Crystal  System  Functional  Remark  Oxygen-17 quadrupolar coupling C_Q [MHz]
amorphous In-Ga mixed oxide with a molar In-to-Ga ratio of 2:1  O atom (bonded to 1 In and 2 Ga; 2.95 Å from the defect) at an O vacancy holding two H (charge +2; as one H on metal and a hydroxyl; the missing O was bonded to 1 In and 2 Ga; nearest metals Ga at 1.8 Å, Ga at 2.0 Å, In at 2.6 Å, In at 3.3 Å and In at 3.3 Å)  LAK on r2SCAN geometries  such values missed their lab check; a learned potential made the glass; includes a lasting rearrangement of the glass  4.61